{"formula": "InGaZnO4 (amorphous, low density, 5.24 g/cm³)", "case": "10 O atoms (those within 4 Å of the defect) at an O vacancy holding one H (charge -1; as H on metal; the missing O was bonded to 2 Ga and 1 Zn; nearest metals Ga at 2.0 Å, Ga at 2.2 Å, In at 2.6 Å, Zn at 2.6 Å and Ga at 3.3 Å)", "xc": "DFT-r2SCAN", "remark": "not checked against measurements; a learned potential made the glass; it may ionize in a larger cell; metals trap two of the electrons, and in HSE06 such forms are almost never as stable as charge +1; without the cell's charged background, about 0.2 eV higher per unit of positive charge", "mean initial-state O 1s binding-energy shift (relative to the same atoms without the defect) [eV]": -0.12}
{"formula": "amorphous HfO2 and amorphous SiO2 between TiN(001) electrodes with 1.7 more O per nm²", "case": "model's 18 O atoms bonded to four Hf in the amorphous HfO2 in a stack", "xc": "PBEsol on r2SCAN geometries", "remark": "atoms' shifts narrowly missed their lab check; one small model of the interface; the shift's zero is unsure by a few tenths of an eV", "mean initial-state O 1s binding-energy shift (relative to the mean line 3 to 5.5 Å from the metal in the amorphous HfO2) [eV]": 0.30, "lowest initial-state O 1s binding-energy shift (relative to the mean line 3 to 5.5 Å from the metal in the amorphous HfO2) [eV]": -0.05, "highest initial-state O 1s binding-energy shift (relative to the mean line 3 to 5.5 Å from the metal in the amorphous HfO2) [eV]": 0.86}
{"formula": "amorphous HfO2 on an amorphous InGaZnO4 substrate", "case": "model's 2 O atoms bonded to three Ga and one Zn in the amorphous InGaZnO4 in a stack", "xc": "PBEsol on HSE06 geometries", "remark": "atoms' shifts narrowly missed their lab check; one small model of the interface", "mean initial-state O 1s binding-energy shift (relative to the mean line inside the amorphous InGaZnO4) [eV]": 0.27, "lowest initial-state O 1s binding-energy shift (relative to the mean line inside the amorphous InGaZnO4) [eV]": 0.21, "highest initial-state O 1s binding-energy shift (relative to the mean line inside the amorphous InGaZnO4) [eV]": 0.34}
{"formula": "amorphous In-Ga-Zn oxide (In:Ga:Zn = 4:2:3)", "case": "14 non-hydroxyl O atoms (those within 4 Å of the defect) at interstitial H (charge +1; as a hydroxyl; nearest metals Zn at 2.3 Å, Zn at 2.4 Å, In at 2.7 Å, In at 2.8 Å and Ga at 2.9 Å)", "xc": "DFT-r2SCAN", "remark": "not checked against measurements; a learned potential made the glass; the structure isn't a minimum in HSE06; includes a lasting rearrangement of the glass; without the cell's charged background, about 0.2 eV higher per unit of positive charge", "mean initial-state O 1s binding-energy shift (relative to the same atoms without the defect) [eV]": 0.02}
{"formula": "a-In2O3", "case": "20 O atoms (those within 4 Å of the defect) at an O vacancy holding two H (charge 0; as two H on metals; the missing O was bonded to 4 In; nearest metals In at 2.0 Å, In at 2.2 Å, In at 2.3 Å, In at 2.6 Å and In at 3.7 Å)", "xc": "DFT-r2SCAN", "remark": "not checked against measurements; a learned potential made the glass", "mean initial-state O 1s binding-energy shift (relative to the same atoms without the defect) [eV]": 0.05}
{"formula": "amorphous SiO2 with a monoclinic ZrO2(001) overlayer", "case": "model's 6 O atoms bonded to two Zr in the monoclinic ZrO2 in a stack", "xc": "PBEsol on HSE06 geometries", "remark": "atoms' shifts narrowly missed their lab check; one small model of the interface", "mean initial-state O 1s binding-energy shift (relative to the mean line inside the monoclinic ZrO2) [eV]": -0.57, "lowest initial-state O 1s binding-energy shift (relative to the mean line inside the monoclinic ZrO2) [eV]": -0.72, "highest initial-state O 1s binding-energy shift (relative to the mean line inside the monoclinic ZrO2) [eV]": -0.46}
{"formula": "a-Ga2O3", "case": "14 O atoms (those within 4 Å of the defect) at an O vacancy holding one H (charge +1; as H on metal; the missing O was bonded to 4 Ga; nearest metals Ga at 1.8 Å, Ga at 2.1 Å, Ga at 2.2 Å, Ga at 2.3 Å and Ga at 3.4 Å)", "xc": "DFT-r2SCAN", "remark": "not checked against measurements; a learned potential made the glass; without the cell's charged background, about 0.2 eV higher per unit of positive charge", "mean initial-state O 1s binding-energy shift (relative to the same atoms without the defect) [eV]": 0.29}
{"formula": "amorphous La2O3 on an amorphous HfO2 substrate", "case": "model's 3 O atoms bonded to five La in the amorphous La2O3 in a stack", "xc": "PBEsol on HSE06 geometries", "remark": "atoms' shifts narrowly missed their lab check; one small model of the interface", "mean initial-state O 1s binding-energy shift (relative to the mean line inside the amorphous La2O3) [eV]": 0.15, "lowest initial-state O 1s binding-energy shift (relative to the mean line inside the amorphous La2O3) [eV]": 0.08, "highest initial-state O 1s binding-energy shift (relative to the mean line inside the amorphous La2O3) [eV]": 0.21}
{"formula": "amorphous Al2O3 on an amorphous InGaZnO4 substrate", "case": "model's 2 O atoms bonded to two Al and one Zn in the amorphous Al2O3 in a stack", "xc": "PBEsol on HSE06 geometries", "remark": "atoms' shifts narrowly missed their lab check; one small model of the interface; the band offset between the layers probably has the wrong sign", "mean initial-state O 1s binding-energy shift (relative to the mean line inside the amorphous InGaZnO4) [eV]": -0.69, "lowest initial-state O 1s binding-energy shift (relative to the mean line inside the amorphous InGaZnO4) [eV]": -0.80, "highest initial-state O 1s binding-energy shift (relative to the mean line inside the amorphous InGaZnO4) [eV]": -0.58}
{"formula": "indium gallium oxide (amorphous, 3 In per 1 Ga)", "case": "11 O atoms (those within 4 Å of the defect) at interstitial H (charge -1; as H on metal; nearest metals In at 1.8 Å, In at 2.0 Å, Ga at 2.8 Å, In at 3.0 Å and Ga at 3.1 Å)", "xc": "DFT-r2SCAN", "remark": "not checked against measurements; a learned potential made the glass; usually not the lowest form at this charge; without the cell's charged background, about 0.2 eV higher per unit of positive charge", "mean initial-state O 1s binding-energy shift (relative to the same atoms without the defect) [eV]": -0.15}
{"formula": "metal-insulator-metal stack (amorphous HfO2, Ti3AlC(001) electrodes)", "case": "model's 8 O atoms bonded to two Hf and one Ti in the amorphous HfO2 in a stack", "xc": "PBEsol on r2SCAN geometries", "remark": "atoms' shifts narrowly missed their lab check; one small model of the interface; the stack's own moments are left out; the shift's zero is unsure by a few tenths of an eV", "mean initial-state O 1s binding-energy shift (relative to the mean line 3 to 5.5 Å from the metal in the amorphous HfO2) [eV]": 0.03, "lowest initial-state O 1s binding-energy shift (relative to the mean line 3 to 5.5 Å from the metal in the amorphous HfO2) [eV]": -0.31, "highest initial-state O 1s binding-energy shift (relative to the mean line 3 to 5.5 Å from the metal in the amorphous HfO2) [eV]": 0.39}
{"formula": "amorphous In-Ga oxide (In:Ga = 1:5)", "case": "13 O atoms (those within 4 Å of the defect) at an O vacancy (charge +2; the missing O was bonded to 1 In and 3 Ga; nearest metals In at 2.0 Å, Ga at 2.2 Å, Ga at 2.4 Å, Ga at 2.8 Å and Ga at 3.3 Å)", "xc": "DFT-r2SCAN", "remark": "not checked against measurements; a learned potential made the glass; includes a lasting rearrangement of the glass; without the cell's charged background, about 0.2 eV higher per unit of positive charge", "mean initial-state O 1s binding-energy shift (relative to the same atoms without the defect) [eV]": 0.32}
{"formula": "amorphous In-Ga-Zn oxide (In:Ga:Zn = 4:1:1)", "case": "13 non-hydroxyl O atoms (those within 4 Å of the defect) at interstitial H (charge -1; as a hydroxyl; nearest metals In at 2.5 Å, Zn at 2.6 Å, In at 2.7 Å, In at 2.7 Å and In at 3.0 Å)", "xc": "DFT-r2SCAN", "remark": "not checked against measurements; a learned potential made the glass; it may ionize in a larger cell; metals trap two of the electrons, and in HSE06 such forms are almost never as stable as charge +1; without the cell's charged background, about 0.2 eV higher per unit of positive charge", "mean initial-state O 1s binding-energy shift (relative to the same atoms without the defect) [eV]": -0.19}
{"formula": "amorphous In-Ga-Zn oxide (In:Ga:Zn = 3:2:1)", "case": "14 O atoms (those within 4 Å of the defect) at an O vacancy holding one H (charge +1; as H on metal; the missing O was bonded to 2 In and 2 Ga; nearest metals In at 2.0 Å, Ga at 2.3 Å, In at 2.3 Å, Ga at 2.4 Å and In at 2.9 Å)", "xc": "DFT-r2SCAN", "remark": "not checked against measurements; a learned potential made the glass; without the cell's charged background, about 0.2 eV higher per unit of positive charge", "mean initial-state O 1s binding-energy shift (relative to the same atoms without the defect) [eV]": 0.19}
{"formula": "amorphous InGaZnO_x (In/Ga/Zn molar ratio 2/2/1)", "case": "10 non-hydroxyl O atoms (those within 4 Å of the defect) at interstitial H (charge +1; as a hydroxyl; nearest metals Zn at 2.4 Å, In at 2.4 Å, Zn at 2.6 Å, Ga at 2.7 Å and Zn at 2.9 Å)", "xc": "DFT-r2SCAN", "remark": "not checked against measurements; a learned potential made the glass; without the cell's charged background, about 0.2 eV higher per unit of positive charge", "mean initial-state O 1s binding-energy shift (relative to the same atoms without the defect) [eV]": 0.10}
{"formula": "indium gallium oxide (amorphous, 1 In per 1 Ga)", "case": "12 O atoms (those within 4 Å of the defect) at an O vacancy (charge 0; the missing O was bonded to 3 In; nearest metals In at 1.8 Å, In at 2.0 Å, In at 2.0 Å, Ga at 3.2 Å and In at 3.6 Å)", "xc": "DFT-r2SCAN", "remark": "not checked against measurements; a learned potential made the glass", "mean initial-state O 1s binding-energy shift (relative to the same atoms without the defect) [eV]": 0.09}
{"formula": "amorphous InGaZnO_x (In/Ga/Zn molar ratio 1/1/2)", "case": "13 O atoms (those within 4 Å of the defect) at an O vacancy (charge 0; the missing O was bonded to 2 In and 2 Zn; nearest metals Zn at 1.7 Å, In at 1.7 Å, In at 2.3 Å, Zn at 3.0 Å and Ga at 3.5 Å)", "xc": "DFT-r2SCAN", "remark": "not checked against measurements; a learned potential made the glass; the structure isn't a minimum in HSE06", "mean initial-state O 1s binding-energy shift (relative to the same atoms without the defect) [eV]": -0.02}
{"formula": "amorphous InGaZnO_x (In/Ga/Zn molar ratio 2/3/1)", "case": "11 O atoms (those within 4 Å of the defect) at an O vacancy (charge 0; the missing O was bonded to 1 In and 2 Ga; nearest metals Ga at 1.4 Å, Ga at 1.7 Å, In at 2.3 Å, Ga at 3.5 Å and Zn at 3.6 Å)", "xc": "DFT-r2SCAN", "remark": "not checked against measurements; a learned potential made the glass", "mean initial-state O 1s binding-energy shift (relative to the same atoms without the defect) [eV]": 0.01}
{"formula": "indium gallium oxide (amorphous, 1 In per 2 Ga)", "case": "13 O atoms (those within 4 Å of the defect) at interstitial H (charge -1; as H on metal; nearest metals Ga at 1.8 Å, In at 1.9 Å, In at 2.7 Å, Ga at 2.9 Å and Ga at 3.4 Å)", "xc": "DFT-r2SCAN", "remark": "not checked against measurements; a learned potential made the glass; usually not the lowest form at this charge; without the cell's charged background, about 0.2 eV higher per unit of positive charge", "mean initial-state O 1s binding-energy shift (relative to the same atoms without the defect) [eV]": -0.11}
{"formula": "metal-insulator-metal stack (amorphous ZrO2, TiN(001) electrodes)", "case": "model's 34 O atoms bonded to four Zr in the amorphous ZrO2 in a stack", "xc": "PBEsol on r2SCAN geometries", "remark": "atoms' shifts narrowly missed their lab check; one small model of the interface; the stack has a lower, rebuilt form; the shift's zero is unsure by a few tenths of an eV", "mean initial-state O 1s binding-energy shift (relative to the mean line 3 to 5.5 Å from the metal in the amorphous ZrO2) [eV]": 0.21, "lowest initial-state O 1s binding-energy shift (relative to the mean line 3 to 5.5 Å from the metal in the amorphous ZrO2) [eV]": -0.19, "highest initial-state O 1s binding-energy shift (relative to the mean line 3 to 5.5 Å from the metal in the amorphous ZrO2) [eV]": 0.72}
{"formula": "sandwich of non-crystalline HfO2 between tungsten (110) slabs enriched in oxygen by 6.2 atoms per nm²", "case": "model's 2 O atoms bonded to two Hf in the amorphous HfO2 in a stack", "xc": "PBEsol on r2SCAN geometries", "remark": "atoms' shifts narrowly missed their lab check; one small model of the interface; the stack has a lower, rebuilt form; the shift's zero is unsure by a few tenths of an eV", "mean initial-state O 1s binding-energy shift (relative to the mean line 3 to 5.5 Å from the metal in the amorphous HfO2) [eV]": -0.43, "lowest initial-state O 1s binding-energy shift (relative to the mean line 3 to 5.5 Å from the metal in the amorphous HfO2) [eV]": -0.49, "highest initial-state O 1s binding-energy shift (relative to the mean line 3 to 5.5 Å from the metal in the amorphous HfO2) [eV]": -0.37}
{"formula": "amorphous In-Ga-Zn oxide (In:Ga:Zn = 2:1:1)", "case": "10 O atoms (those within 4 Å of the defect) at an O vacancy (charge +2; the missing O was bonded to 2 In and 2 Ga; nearest metals In at 2.2 Å, In at 2.5 Å, Ga at 2.5 Å, Ga at 2.6 Å and In at 3.0 Å)", "xc": "DFT-r2SCAN", "remark": "not checked against measurements; a learned potential made the glass; includes a lasting rearrangement of the glass; without the cell's charged background, about 0.2 eV higher per unit of positive charge", "mean initial-state O 1s binding-energy shift (relative to the same atoms without the defect) [eV]": 0.21}
{"formula": "amorphous In-Zn oxide (In:Zn = 1:2)", "case": "12 non-hydroxyl O atoms (those within 4 Å of the defect) at interstitial H (charge +1; as a hydroxyl; nearest metals Zn at 2.4 Å, Zn at 2.6 Å, Zn at 2.6 Å, Zn at 2.6 Å and Zn at 2.7 Å)", "xc": "DFT-r2SCAN", "remark": "not checked against measurements; a learned potential made the glass; the structure isn't a minimum in HSE06; without the cell's charged background, about 0.2 eV higher per unit of positive charge", "mean initial-state O 1s binding-energy shift (relative to the same atoms without the defect) [eV]": -0.02}
{"formula": "indium zinc oxide (amorphous, 2 In per 1 Zn)", "case": "16 non-hydroxyl O atoms (those within 4 Å of the defect) at an O vacancy holding two H (charge +2; as one H on metal and a hydroxyl; the missing O was bonded to 4 In; nearest metals In at 2.1 Å, In at 2.2 Å, In at 2.7 Å, In at 3.1 Å and In at 3.5 Å)", "xc": "DFT-r2SCAN", "remark": "not checked against measurements; a learned potential made the glass; without the cell's charged background, about 0.2 eV higher per unit of positive charge", "mean initial-state O 1s binding-energy shift (relative to the same atoms without the defect) [eV]": 0.18}